Simulation summary

[transition-state theory with Eckart tunneling on PW6B95-D3(BJ)//ωB97X-D3(BJ)] the gas-phase ligand exchange SiCl4 + Al(CH3)3 → SiCl3CH3 + Al(CH3)2Cl (remark: not checked against measurements): log10 k at 100 °C (high-pressure limit, k in cm³ molecule⁻¹ s⁻¹) = -24.7, log10 k at 200 °C (high-pressure limit, k in cm³ molecule⁻¹ s⁻¹) = -22.7, log10 k at 300 °C (high-pressure limit, k in cm³ molecule⁻¹ s⁻¹) = -21.3, log10 k at 400 °C (high-pressure limit, k in cm³ molecule⁻¹ s⁻¹) = -20.3
[transition-state theory with Eckart tunneling on ωB97M-V//ωB97X-D3(BJ)] protonolysis reaction SiF4(g) + HI(g) → SiF3I(g) + HF(g) (remark: this method missed its lab check on rates): log10 k at 100 °C (high-pressure limit, k in cm³ molecule⁻¹ s⁻¹) = -37.2, log10 k at 200 °C (high-pressure limit, k in cm³ molecule⁻¹ s⁻¹) = -32.0, log10 k at 300 °C (high-pressure limit, k in cm³ molecule⁻¹ s⁻¹) = -28.5, log10 k at 400 °C (high-pressure limit, k in cm³ molecule⁻¹ s⁻¹) = -26.0
[transition-state theory with Eckart tunneling on ωB97M-V//ωB97X-D3(BJ)] gas-phase oxidative addition RhCp + Si2H6 → Rh(SiH3)2Cp (remark: this method missed its lab check on rates; in ωB97M-V at 300 °C it's limited by collisions, so only an upper bound; needs a change of spin, so may be far slower; overstated, as the saddle lies below the reactants; may be far slower at low pressure; a path in another spin may be far faster): log10 of the high-pressure rate constant k_∞ (cm³ molecule⁻¹ s⁻¹) on the triplet potential energy surface at T = 100 °C = -9.5, log10 of the high-pressure rate constant k_∞ (cm³ molecule⁻¹ s⁻¹) on the triplet potential energy surface at T = 200 °C = -9.4, log10 of the high-pressure rate constant k_∞ (cm³ molecule⁻¹ s⁻¹) on the triplet potential energy surface at T = 300 °C = -9.4, log10 of the high-pressure rate constant k_∞ (cm³ molecule⁻¹ s⁻¹) on the triplet potential energy surface at T = 400 °C = -9.4
[transition-state theory with Eckart tunneling on PW6B95-D3(BJ)//ωB97X-D3(BJ)] gas-phase SiH4 activation by PtCl2(CO)2 through oxidative addition to yield PtH(SiH3)Cl2(CO)2 (remark: the same calculation in ωB97M-V missed its lab check on rates; may be far slower at low pressure): log10 k at 100 °C (high-pressure limit, k in cm³ molecule⁻¹ s⁻¹) = -25.5, log10 k at 200 °C (high-pressure limit, k in cm³ molecule⁻¹ s⁻¹) = -22.7, log10 k at 300 °C (high-pressure limit, k in cm³ molecule⁻¹ s⁻¹) = -20.9, log10 k at 400 °C (high-pressure limit, k in cm³ molecule⁻¹ s⁻¹) = -19.6
[transition-state theory with Eckart tunneling on PBE0-D3(BJ)//ωB97X-D3(BJ)] gas-phase reaction C6H5NH2 + cyclo[CH2SiH2CH2SiH2] → C6H5NHSiH2CH2SiH2CH3, second reactant: a molecular model of a carbosilane ring of two Si; surface modeled: a low-k organosilicate (remark: not checked against measurements): log10 k at 100 °C (high-pressure limit, k in cm³ molecule⁻¹ s⁻¹) = -33.9, log10 k at 200 °C (high-pressure limit, k in cm³ molecule⁻¹ s⁻¹) = -30.0, log10 k at 300 °C (high-pressure limit, k in cm³ molecule⁻¹ s⁻¹) = -27.4, log10 k at 400 °C (high-pressure limit, k in cm³ molecule⁻¹ s⁻¹) = -25.6
[transition-state theory with Eckart tunneling on r2SCAN-D4//ωB97X-D3(BJ)] vapor-phase ligand metathesis of MoF6 with SiH(CH3)3 giving MoHF5 and SiF(CH3)3 (remark: not checked against measurements; part of the path wasn't followed, so the barrier may be higher): log10 k at 100 °C (high-pressure limit, k in cm³ molecule⁻¹ s⁻¹) = -22.7, log10 k at 200 °C (high-pressure limit, k in cm³ molecule⁻¹ s⁻¹) = -20.9, log10 k at 300 °C (high-pressure limit, k in cm³ molecule⁻¹ s⁻¹) = -19.8, log10 k at 400 °C (high-pressure limit, k in cm³ molecule⁻¹ s⁻¹) = -19.0
[transition-state theory with Eckart tunneling on PBE0-D3(BJ)//ωB97X-D3(BJ)] gas-phase protolysis MoH2Cp2 + HCl → MoH2CpCl + CpH (remark: the same calculation in ωB97M-V missed its lab check on rates): log10 k at 100 °C (high-pressure limit, k in cm³ molecule⁻¹ s⁻¹) = -28.6, log10 k at 200 °C (high-pressure limit, k in cm³ molecule⁻¹ s⁻¹) = -25.3, log10 k at 300 °C (high-pressure limit, k in cm³ molecule⁻¹ s⁻¹) = -23.1, log10 k at 400 °C (high-pressure limit, k in cm³ molecule⁻¹ s⁻¹) = -21.6
[transition-state theory with Eckart tunneling on ωB97M-V//ωB97X-D3(BJ)] gas-phase formation of Ta(SiH3)Cl4 and HCl from TaCl5 and SiH4 by silylation (remark: not checked against measurements): log10 k at 100 °C (high-pressure limit, k in cm³ molecule⁻¹ s⁻¹) = -33.6, log10 k at 200 °C (high-pressure limit, k in cm³ molecule⁻¹ s⁻¹) = -29.1, log10 k at 300 °C (high-pressure limit, k in cm³ molecule⁻¹ s⁻¹) = -26.1, log10 k at 400 °C (high-pressure limit, k in cm³ molecule⁻¹ s⁻¹) = -23.9
[transition-state theory with Eckart tunneling on r2SCAN-D4//ωB97X-D3(BJ)] gas-phase formation of Zr(SiHCl2)Cl3 and HCl from ZrCl4 and SiH2Cl2 by silylation (remark: not checked against measurements): log10 k at 100 °C (high-pressure limit, k in cm³ molecule⁻¹ s⁻¹) = -39.8, log10 k at 200 °C (high-pressure limit, k in cm³ molecule⁻¹ s⁻¹) = -34.4, log10 k at 300 °C (high-pressure limit, k in cm³ molecule⁻¹ s⁻¹) = -30.8, log10 k at 400 °C (high-pressure limit, k in cm³ molecule⁻¹ s⁻¹) = -28.3
[transition-state theory with Eckart tunneling on ωB97M-V//ωB97X-D3(BJ)] the gas-phase oxidative addition Mo(CH2CHCH2)Cp(CO) + NH3 → MoH(CH2CHCH2)(NH2)Cp(CO) (remark: this method missed its lab check on rates; may be far slower at low pressure): log10 k at 100 °C (high-pressure limit, k in cm³ molecule⁻¹ s⁻¹) = -19.9, log10 k at 200 °C (high-pressure limit, k in cm³ molecule⁻¹ s⁻¹) = -18.7, log10 k at 300 °C (high-pressure limit, k in cm³ molecule⁻¹ s⁻¹) = -17.8, log10 k at 400 °C (high-pressure limit, k in cm³ molecule⁻¹ s⁻¹) = -17.2
[transition-state theory with Eckart tunneling on r2SCAN-D4//ωB97X-D3(BJ)] the gas-phase ligand exchange MoO2Br2 + SiH2Cl2 → MoH(O)2Br + SiHBrCl2 (remark: not checked against measurements): log10 k at 100 °C (high-pressure limit, k in cm³ molecule⁻¹ s⁻¹) = -29.7, log10 k at 200 °C (high-pressure limit, k in cm³ molecule⁻¹ s⁻¹) = -26.6, log10 k at 300 °C (high-pressure limit, k in cm³ molecule⁻¹ s⁻¹) = -24.6, log10 k at 400 °C (high-pressure limit, k in cm³ molecule⁻¹ s⁻¹) = -23.2
[transition-state theory with Eckart tunneling on r2SCAN-D4//ωB97X-D3(BJ)] the gas-phase ligand exchange MoCl5 + BH3 → MoHCl4 + BH2Cl (remark: not checked against measurements; in ωB97M-V at 300 °C it's limited by collisions, so only an upper bound; overstated, as the saddle lies below the reactants): log10 k at 100 °C (high-pressure limit, k in cm³ molecule⁻¹ s⁻¹) = -9.3, log10 k at 200 °C (high-pressure limit, k in cm³ molecule⁻¹ s⁻¹) = -9.7, log10 k at 300 °C (high-pressure limit, k in cm³ molecule⁻¹ s⁻¹) = -10.2, log10 k at 400 °C (high-pressure limit, k in cm³ molecule⁻¹ s⁻¹) = -10.5